ZrMoGe in Pnma, r2SCAN structure, axes b < a < c / r²SCAN + Boltzmann transport with a constant mean free path (remark: this method missed its lab check; a component's sign depends on the scattering that is assumed; the bands' parts of the mean Hall coefficient nearly cancel, so unequal scattering could change even its sign) / ordinary weak-field Hall coefficient at 295 K (negative if electron-like) (field along a): 1.19 ×10⁻¹⁰ m³/C / ordinary weak-field Hall coefficient at 295 K (negative if electron-like) (field along b): -2.44 ×10⁻¹⁰ m³/C / ordinary weak-field Hall coefficient at 295 K (negative if electron-like) (field along c): -1.75 ×10⁻¹⁰ m³/C / ordinary weak-field Hall coefficient at 295 K (negative if electron-like) (averaged over directions): -1.00 ×10⁻¹⁰ m³/C
PdHg in P213, r2SCAN structure / HSE06 + Boltzmann transport with a constant mean free path (remark: the same calculation in r2SCAN missed its lab check) / ordinary weak-field Hall coefficient at 295 K (negative if electron-like): -0.985 ×10⁻¹⁰ m³/C
Mo₃B₂ in P4/mbm, r²SCAN geometry / PBEsol + Boltzmann transport with a constant relaxation time (remark: the same calculation in r2SCAN missed its lab check on Hall coefficients for a constant mean free path) / ordinary weak-field Hall coefficient at 295 K (negative if electron-like) (field along a): -1.52 ×10⁻¹⁰ m³/C / ordinary weak-field Hall coefficient at 295 K (negative if electron-like) (field along c): -2.18 ×10⁻¹⁰ m³/C / ordinary weak-field Hall coefficient at 295 K (negative if electron-like) (averaged over directions): -1.74 ×10⁻¹⁰ m³/C
AuTe₂Cl in Cmcm, geometry optimized at the r²SCAN level, axis convention a < c < b / HSE06 + Boltzmann transport with a constant relaxation time (remark: the same calculation in r2SCAN missed its lab check on Hall coefficients for a constant mean free path; without dispersion, so weakly bound layers or chains may lie too far apart; its Fermi surface is small, so slight doping could change this greatly; a component's sign depends on the scattering that is assumed; so anisotropic that a polycrystal's value can lie far from the mean; numerically unsure, as it hardly conducts in one direction) / ordinary weak-field Hall coefficient at 295 K (negative if electron-like) (field along a): -471 ×10⁻¹⁰ m³/C / ordinary weak-field Hall coefficient at 295 K (negative if electron-like) (field along b): 1180 ×10⁻¹⁰ m³/C / ordinary weak-field Hall coefficient at 295 K (negative if electron-like) (field along c): 959 ×10⁻¹⁰ m³/C / ordinary weak-field Hall coefficient at 295 K (negative if electron-like) (averaged over directions): 557 ×10⁻¹⁰ m³/C